DFT results

harmonic transition-state theory on rev-vdW-DF2 gives the cleavage of adsorbed SiH2Cl2 to adsorbed SiHCl2 plus adsorbed H on Ru/Si-terminated CsCl-type RuSi(110) precovered to 3.1 PF3 per nm² (simulation cell of 0.97 nm² in the surface plane) (remark: this method missed its lab check on clean surfaces' barriers) a log₁₀(k_−1/s⁻¹), reverse step, per site with θ = 1 for each reacting adsorbate, T = 300 °C of 9.4 and a log10(s_r) at 300 °C, with s_r the reactive sticking coefficient without blocking by the layer of 0.0.
harmonic transition-state theory on RPBE//rev-vdW-DF2 gives the reaction Ru(CH3CH)Cp(CO)2* → RuCp(CO)2* + CH3CH* on Ru(10-15) (remark: an adsorbate's ring lies on the surface, and has nearly left its metal) a log₁₀(k_−1/s⁻¹), reverse step, per site with θ = 1 for each reacting adsorbate, T = 300 °C of -4.6.
harmonic transition-state theory on optB88-vdW//rev-vdW-DF2 gives the reaction Rh(C2H4)2(Cp)* → Rh(C2H4)2* + (Cp)* on Rh(100) (remark: the same calculation in rev-vdW-DF2 missed its lab check on barriers; the barrier may be too low, as DFT didn't follow the whole path) a log₁₀(k_−1/s⁻¹), reverse step, per site with θ = 1 for each reacting adsorbate, T = 300 °C of -0.3 and a log10 of the reactive uptake coefficient per gas-surface collision at T = 300 °C of 0.0.
harmonic transition-state theory on optB88-vdW//rev-vdW-DF2 gives SiH4(ads) → SiH3(ads) + H(ads) on WSi2(112) (tetragonal, Si termination, F precoverage 16.9 nm⁻²) (simulation cell of 1.24 nm² in the surface plane) (remark: the same calculation in rev-vdW-DF2 missed its lab check on clean surfaces' barriers; the surface itself rearranges; the layer rearranges into a lower form than its reference; the layer rearranges into a higher form than its reference, and a lower one may exist; the layer has a lower arrangement that the search missed; may include a further rebuilding of the surface) a log₁₀(k_−1/s⁻¹), reverse step, per site with θ = 1 for each reacting adsorbate, T = 300 °C of -0.3.